First-principles data

| Crystal | Space group | Case | Functional | Remark | Result |
|---|---|---|---|---|---|
| trigonal Cu2ScAlO4 | P-3m1 | - | PBE+U | - | average electron effective mass 0.50 m_0 |
| SrIn2Se4 | Cccm | - | HSE06@PBE | - | calculated band gap 2.53 eV |
| tetragonal In6P3As2Sb | P-4m2 | at 8 GPa | revTPSS | - | calculated Eg (direct) 0.486 eV |
| trigonal InGa2Al3N6 | P3m1 | - | DFT-PBEsol | - | lattice parameter along the a axis 3.199 Å; lattice constant c 15.64 Å; density ρ 5.022 g/cc; mean nearest-neighbor separation 1.926 Å; shortest Al nearest-neighbour distance 1.892 Å; longest center-to-vertex distance in the Al coordination polyhedron 1.934 Å |
| rhombohedral Sb2Se2Te | R3m | - | DFT-HSE06 | doubtful: the step to a band edge, which was taken from another method's bands, may not hold here | calculated band gap 0.27 eV |
| cubic GaAs | - | +2% biaxial strain in the (110) plane | GFN1-xTB (tight binding) | - | strain energy Es 6.509 meV per atom; average of the two in-plane principal stresses (tension taken as positive) 2.128 GPa |
| MnP-type CrP | Pnma | - | DFT-PBE | - | mean density of states in a window of roughly ±0.2 eV centred on EF 0.804 states/eV per atom |
| AlN | - | sheet | DFT-PBE | - | mean in-plane stiffness (2D Young's modulus) 113.9 N/m |
| cubic NaLaZr2O6 | Fm-3m | - | DFT-PBE | doubtful: it includes the strain energy of another functional's geometry | relative total energy (P4/mmm phase taken as zero) 87.46 meV per atom |
| monoclinic CoAuSe4 | P21/c | -2% biaxial strain in the (001) plane | DFT-PBE | - | mean density of states in a window of roughly ±0.4 eV centred on EF 0.535 states/eV per atom; strain energy Es 6.562 meV per atom; average of the two in-plane principal stresses (tension taken as positive) -2.654 GPa |
| orthorhombic TaWCN | Pmm2 | - | DFT-PBE | - | average volume per atom 10.8 Å³ per atom |
| B2 CoAl | Pm-3m | - | DFT (LDA) | - | mean density of states in a window of roughly ±0.2 eV centred on EF 0.395 states/eV per atom; mean magnitude of the group velocity on the Fermi surface 3.386 10⁵ m/s |